When ordered Zn$_{0.5}$Hg$_{0.5}$S$_{0.75}$Se$_{0.25}$ [Pmm2, orthorhombic] is calculated with r2SCAN, the calculated band gap is 0.7 eV.

When NdPd2Si2 [I4/mmm] is calculated with PBEsol, the density of states within about 0.2 eV of the Fermi level is 1.419 states/eV per atom, the spin polarisation near the Fermi level is 53.77 % and the largest spin moment on one atom is 2.986 μB.

We ran PBEsol on MnFeAl2 [P4/mmm] and found that its lattice constant a is 2.860 Å, its lattice constant c is 5.931 Å, its density is 5.640 g/cm³, its mean distance to the nearest neighbour is 2.478 Å, its shortest distance from Mn to its first shell of neighbours is 2.571 Å and its longest distance from Mn to its first shell of neighbours is 2.965 Å.

We ran PBE on SnSi$_5$Ge$_6$ [Pm, monoclinic] and found that its lattice constant a is 6.973 Å, its lattice constant b is 4.028 Å, its lattice constant c is 9.864 Å, its density is 4.165 g/cm³, its mean distance to the nearest neighbour is 2.434 Å and its β of the conventional cell is 90.01 °.

We ran PET-OMat-S (machine-learned potential) on MoW$_4$Nb$_3$ [Cmm2, orthorhombic] and found that its volume is 17 Å³ per atom.

When a two-dimensional (2D) nanosheet of GeBi$_2$Te$_4$ (uniaxially strained in-plane by -1.6%, normal to a shortest lattice vector) is calculated with HSE06@PBE, the calculated smallest direct gap is 1.470 eV.

We ran rigid-ion Morse (force field) on TiAl$_2$SrO$_6$ [Imm2, orthorhombic] ((010)-plane biaxial strain: -3%) and found that its energy relative to the unstrained cell is 20.92 meV/atom and its mean in-plane stress, positive in tension is -10.95 GPa.

We ran SevenNet-0 (machine-learned potential) on TaNbSe5 [I4mm] and found that its lowest optical phonon at the zone centre (negative if imaginary) is -64.78 cm⁻¹.